Formula; Symmetry; Theory; ⟨q_Bader⟩(Ca) [e]; ⟨q_Bader⟩(Ir) [e]; ⟨q_Bader⟩(Cu) [e]
Ca2Ir2Cu; Immm; r2SCAN; 1.36; -1.26; -0.21